Computed values

rev-vdW-DF2 gives trigonal Ge2InSbTe5 (P3m1) (uniaxial strain ∥ [11-20]: -0.5%) a mean transverse strain of 0.180 %.
PBE predicts that a two-dimensional (2D) nanosheet of CdSnS2 has a mean electron effective mass of 0.38 m_e.
PBE predicts that MgZn3O4 (Cm) (+4.5% biaxial strain in the (001) plane, other dimensions held) has a mean electron effective mass of 0.18 m_e.
AM05 predicts that tetragonal MnCo3Fe4 (P4/mmm) has a net magnetic moment of 2.03 μB/atom.
PBEsol predicts that hexagonal AuBSi (P63/mmc) has a density of states within about 0.2 eV of the Fermi level of 0.156 states/eV per atom.
PBEsol predicts that NaAgB2Se4 (I422) (at 4 GPa) has a lattice constant a of 7.008 Å, a lattice constant c of 5.511 Å, a density of 5.746 g/cm³, a mean distance to the nearest neighbour of 2.237 Å, a shortest distance from Ag to its first shell of neighbours of 2.756 Å and a longest distance from Ag to its first shell of neighbours of 2.987 Å.
PBEsol predicts that tetragonal Pd2LaGe2 (I4/mmm) (in the unit cell of LaNi2Ge2) has a density of states within about 0.2 eV of the Fermi level of 0.519 states/eV per atom.
rSCAN predicts that tetragonal TiNbBa2O6 (P4/mmm) has a density of states within about 0.2 eV of the Fermi level of 0.203 states/eV per atom.
PBEsol gives monoclinic potassium chromite (KCrO2) (C2/m) (+1% biaxial strain parallel to (100)) a lattice constant a of 5.178 Å, a lattice constant b of 3.080 Å, a lattice constant c of 6.215 Å, a density of 4.321 g/cm³, a mean distance to the nearest neighbour of 2.169 Å and a shortest distance from O to its first shell of neighbours of 2.021 Å.
PBEsol predicts that cubic BiAlSn2O6 (Fm-3m) has a volume of 12.5 Å³/atom.
LDA gives trigonal FeMg2ClBr5 (P3m1) a density of states within about 0.2 eV of the Fermi level of 0.433 states/eV per atom, a spin polarisation near the Fermi level of -100 % and a largest spin moment on one atom of 3.484 μB.
MACE-MPA-0 (machine-learned potential) predicts that tetragonal rhodium dioxide (RhO2) (P42/mnm) has a volume of 10.9 Å³/atom.
PBEsol predicts that Sc3GaO6 (R3) (-3% biaxial strain in the (11-20) plane) has a computed band gap of 4.21 eV.
PBE predicts that Y3Sc4AlN8 (Pm) has a computed smallest direct gap of 0.276 eV.
PBE predicts that tetragonal ordered PbS0.5Se0.5 (P4/mmm) has a volume of 28.6 Å³/atom.
LDA (VWN) gives hexagonal Al3Ni2Y (P6/mmm) a density of states within about 0.4 eV of the Fermi level of 0.480 states/eV per atom.